Calculated properties

formula & space group & system & method & remark & calculated energy gap [eV] & measured \\
\hline
1T-niobium(IV) selenide & - & -1.5% biaxial strain in the (0001) plane & r2SCAN+rVV10 & - & 0.0 & unstrained NbSe2 (2H, P63/mmc): band gap = 0 eV (a metal, no gap) \\
α-calcium orthosilicate & P$\bar{3}$m1 & - & PBEsol & - & 4.2 & - \\
H$_{2}$NbO$_{6}$Ta & R3 & - & LDA & - & 2.4 & - \\
CdHgMg$_{2}$Te$_{4}$ & Cm & -1% biaxial strain in the (010) plane & HSE06@PBE & - & 1.6 & - \\
GeSi$_{11}$ & Cm & -2.4% biaxial strain in the (001) plane & GFN1-xTB (tight binding) & - & 0.2 & - \\
MoN$_{2}$Nb & P3m1 & on the lattice of HfMoN2 & PBE & - & 0.0 & - \\
In3GaP2As2 & Cm & -1% uniaxial strain along [010] & LDA & doubtful: the gap is so narrow that the bands may be crossed or inverted & 0.1 & - \\
GaInSTe & Fmmm & at 3 GPa & PBEsol & - & 0.0 & - \\